DFT results

At the DFT (PBEsol) level, the GaFrSSe (100) surface (space group P-1) (5.5-Å-thick slab) shows a surface energy γ of 0.3 J m⁻². According to DFT (PBEsol), the Sn₃Ag₈ (100) surface (space group C2/m) (4.5-Å-thick slab) has a surface energy γ of 1.0 J m⁻². According to vdW-DF2, the Ga₂Zn₂Ag₇ (010) surface (space group Imm2) (5.9-Å-thick slab) (remark: doubtful: it includes the strain energy of another functional's geometry) has a surface energy γ of 0.3 J m⁻². At the PET-OMAD-S (machine-learned potential) level, the (001) surface of YZr4N4 (space group I4/m) (4.5 Å film) shows a surface energy γ of 1.5 J m⁻². At the DFT (PBEsol) level, the ZrCu₂Rb₂S₄ (010) surface (space group C2/m) (3.8-Å-thick slab) shows a surface energy γ of 0.3 J m⁻². At the mBEEF level, the Al₅P₃As₂ (010) surface (space group Cm) (3.9-Å-thick slab) (remark: doubtful: it includes the strain energy of another functional's geometry) shows a surface energy γ of 0.7 J m⁻². At the hybrid DFT (HSE06) level, the (0001) surface of Mg2Sc3Pd4 (space group P-3m1) (8.7 Å film) (remark: doubtful: it includes the strain energy of another functional's geometry) shows a surface energy γ of 1.0 J m⁻². At the PET-OMat-S (machine-learned potential) level, the Pt₂FeZr₅ (100) surface (space group Pbam) (3.6-Å-thick slab) shows a surface energy γ of 1.3 J m⁻². At the DFT (PBEsol) level, the YMg₅ (101) surface (space group P4/mmm) (16.7-Å-thick slab) shows a surface energy γ of 0.9 J m⁻². At the DFT (PBEsol) level, the Cu₂Au (001) surface (space group I4₁/amd) (5.7-Å-thick slab) shows a surface energy γ of 1.3 J m⁻². According to DFT (PBEsol), the (010) surface of La3Rh4Ga2 (space group C2/m) (4.2 Å film) has a surface energy γ of 1.2 J m⁻². According to DFT (PBEsol), the (100) surface of AgGaS2 (space group Pmn21) (5.8 Å film) has a surface energy γ of 0.3 J m⁻².